DFT results

## H in an interstitial site of the Σ3 (111)[1-10] symmetrical tilt boundary in CsCl-structured NiAl, A = 0.57 nm² per solute
PBEsol results
remark: not checked against measurements
ΔW_sep per solute atom (Rice-Wang), solute at the most stable site of either fracture surface, negative for embrittlement: -0.48 eV

## chlorine at the [1-10] tilt Σ11 (113) symmetric coincidence-site-lattice grain boundary in FCC Ir, A = 0.86 nm² per solute
PBEsol results
remark: only its sign in r2SCAN was checked against measurements
ΔW_sep per solute atom (Rice-Wang), solute at the most stable site of either fracture surface, negative for embrittlement: -5.57 eV

## N located at the Σ7 (321)[-111] symmetrical tilt grain boundary in body-centred cubic Mo, A = 0.93 nm² per solute
RPBE results
remark: only its sign in r2SCAN was checked against measurements
ΔW_sep per solute atom (Rice-Wang), solute at the most stable site of either fracture surface, negative for embrittlement: -0.73 eV

## Mg at the Σ13 (320)[001] symmetric tilt grain boundary in fcc Cu, A = 0.69 nm² per solute
PBEsol results
remark: only its sign in r2SCAN was checked against measurements
Rice-Wang embrittlement energy per solute atom, signed negative for embrittlers and positive for cohesion enhancers, solute not redistributed after cleavage: -0.22 eV

## (21-31) twin in hcp Ru doped with Ti at the boundary, A = 0.93 nm² per solute
RPBE results
remark: only its sign in r2SCAN was checked against measurements
ΔW_sep per solute atom (Rice-Wang), solute at the most stable site of either fracture surface, negative for embrittlement: -0.32 eV

## Cl_Co substitution at the CSL Σ5 (310)[001] symmetric tilt boundary in CaF2-structured CoSi2, A = 0.89 nm² per solute
PBEsol results
remark: not checked against measurements; the fracture surfaces are metastable
ΔW_sep per solute atom (Rice-Wang), solute at the most stable site of either fracture surface, negative for embrittlement: -4.80 eV

## P solute atom at the Σ3 (111) symmetric tilt grain boundary about [1-10] in fcc Rh, A = 0.75 nm² per solute
RPBE results
remark: only its sign in r2SCAN was checked against measurements
ΔW_sep per solute atom (Rice-Wang), solute at the most stable site of either fracture surface, negative for embrittlement: -1.72 eV

## O at the Cu/TaN coincidence phase boundary, (111) plane of Cu against the N-terminated (0001) plane of WC-type TaN, one solute atom per 0.66 nm², with TaN strained -0.6% and -0.6% to fit a 4:3 surface-cell match at 30° rotation
r2SCAN results
remark: this method missed its lab check; an idealized interface, with no sites tried inside the TaN; the fracture surfaces are metastable; the host has moments that may be an artifact
change in ideal work of separation per segregant atom, Rice-Wang thermodynamic model, segregant on the TaN fracture surface (negative if embrittling): -3.43 eV
ΔW_sep/A, solute on the TaN fracture surface: -0.83 J/m^2

## Cu at the coincidence interface of Mo(110) with β-Si3N4(0001), one solute atom per 1.05 nm², matched at 15:2 surface cells, rotated by 19.5°, Si3N4 strained by 3.6% and 1.5%
PBEsol results
remark: the same calculation in r2SCAN missed its lab check; an idealized interface, with no sites tried inside the Si3N4; the fracture surfaces are metastable
Rice-Wang change in cleavage work per impurity atom (negative when embrittling), impurity left on the Mo side of the cleaved interface: 0.37 eV